silver indium sulfide in Pmn2$_{1}$ was studied in SevenNet-l3i5 (machine-learned potential), where its energy per atom referenced to the I$\bar{4}$2d atomic arrangement equals 76.14 meV per atom.